Calculated properties

HSE06 gives the neutral platinum vacancy in La3Pt2Si4 (space group C2/m, #12) (supercell size: 27 atoms) a density of states within about 0.4 eV of the Fermi energy of 0.451 states/eV per atom. r2SCAN+rVV10 predicts that Sc substituting for Ca (site 1 of 2) in Ca3MnN4 (space group Pmn21) (1 in 12) has a density of states within about 0.4 eV of the Fermi energy of 0.262 states/eV per atom, a spin polarisation of the electronic states near the Fermi level of 99.96 %, a total magnetization of the cell of 5 μB and a largest local magnetic moment (spin contribution) of 1.440 μB. r²SCAN predicts that YAgAl (space group P31m) has a density of states within about 0.4 eV of the Fermi energy of 0.542 states/eV per atom. AM05 gives a neutral germanium-on-tin antisite in ordered Sn0.25Ge0.75 (space group R-3m, #166) (supercell size: 32 atoms) a density of states within about 0.4 eV of the Fermi energy of 0.068 states/eV per atom. v2-sregTM gives LaY4Se5 (space group R-3m, #166) a density of states within about 0.4 eV of the Fermi energy of 0.508 states/eV per atom. HSE06 predicts that ScTiO (space group P4/nmm, #129) has a density of states within about 0.4 eV of the Fermi energy of 0.560 states/eV per atom. PBEsol predicts that a neutral Al-on-Ni antisite in Ni2Cu3Al3 (space group P-62m) (24-atom cell) has a density of states within about 0.4 eV of the Fermi energy of 0.229 states/eV per atom. r2SCAN-L gives a zirconium atom occupying a titanium lattice site in titanium(III) oxide (space group Immm, #71) (7.14% Zr doping) a density of states within about 0.4 eV of the Fermi energy of 0.460 states/eV per atom. revTPSS gives A15 Zr3Au (space group Pm-3n, #223) a density of states within about 0.4 eV of the Fermi energy of 1.045 states/eV per atom. PBEsol predicts that a strontium atom occupying a calcium lattice site in ordered Ba0.5Ca0.5Au (space group P4/mmm, #123) (1-in-8 replacement) has a density of states within about 0.4 eV of the Fermi energy of 0.646 states/eV per atom. PBEsol gives Mg4Sc4CoNi (space group Cmmm, #65) a density of states within about 0.4 eV of the Fermi energy of 0.680 states/eV per atom, a spin polarisation of the electronic states near the Fermi level of -1.52 % and an enthalpy of mixing ΔH_mix from the I4/mmm end members Mg2Sc2Co and Mg2Sc2Ni of 2.519 meV atom⁻¹. HSE06 gives Al substituting for Si (site 2 of 3) in La2VPt3Si4 (space group P-4m2) (1 in 16) a density of states within about 0.4 eV of the Fermi energy of 0.352 states/eV per atom, a spin polarisation of the electronic states near the Fermi level of -2.86 %, a total magnetization of the cell of 10.55 μB and a largest local magnetic moment (spin contribution) of 2.373 μB. OFR2 predicts that Ti3NbMn4 (space group Pmmm, #47) has a density of states within about 0.4 eV of the Fermi energy of 1.088 states/eV per atom. PBEsol predicts that Ta substituting for Nb in Hf3NbN4 (space group R-3m) (1 in 4) has a density of states within about 0.4 eV of the Fermi energy of 0.327 states/eV per atom. LDA gives the neutral indium vacancy (site 2 of 4) in In2Al2N3Sb (space group Pm, #6) (supercell size: 32 atoms) (remark: doubtful) a density of states within about 0.4 eV of the Fermi energy of 0.143 states/eV per atom. HISS predicts that NaTi7Al4N4 (space group P-3m1) (middle pair) has a density of states within about 0.4 eV of the Fermi energy of 0.300 states/eV per atom.